Calculated properties

| crystal | system | method | remark | result |
|---|---|---|---|---|
| the gas-phase protolysis Rh(C2H4)2Cp + HI → Rh(C2H4)2I + CpH | - | ωB97X-D3(BJ) | - | activation entropy at 298 K and 1 bar (from separated reactants, singlet path) -153.8 J/(mol K); zero-point contribution to the activation enthalpy (from separated reactants, singlet path) 2.3 kJ/mol |
| bare Mo(110) slab | MoCl5 adsorbed on a full inhibitor layer of tris(dimethylamino)(methyl)silane (bound by SiMe(NMe2)3 → SiC5H15N2* + C2H6N*; 1.3 per nm²), 1.54 nm² cell | transition-state theory on r²SCAN+rVV10 | not checked against measurements; the adsorbed precursor is ionized, so this holds only at about one per cell; with estimated vibrations | Arrhenius activation energy of molecular desorption (400 °C) 2.21 eV; log10 of the prefactor of molecular desorption in s⁻¹ (400 °C) 16.8; log10 of the rate constant of molecular desorption in s⁻¹ (250 °C) -4.5; log10 of the rate constant of molecular desorption in s⁻¹ (400 °C) 0.3; log10 of the rate constant of molecular desorption in s⁻¹ (550 °C) 3.3 |
| the reaction Al(CH3)3* → Al(CH3)2* + CH3* on Al/Co-terminated CoAl(110) | - | rev-vdW-DF2 | this method missed its lab check; it probably has a faster way to split; DFT didn't follow the whole path | activation barrier from the adsorbed reactant 0.06 eV; energy of the transition state relative to the gas-phase reactant -1.27 eV |
| neutral Zn atom interacting with a second neutral Zn atom in vacuum | lowest electronic state found, relative to the separate atoms | scalar-relativistic LDA | not checked against measurements | interaction energy (2 Å apart) 0.991 eV; interaction energy (2.2 Å apart) 0.239 eV; interaction energy (2.4 Å apart) -0.077 eV; interaction energy (2.6 Å apart) -0.194 eV; interaction energy (2.8 Å apart) -0.220 eV |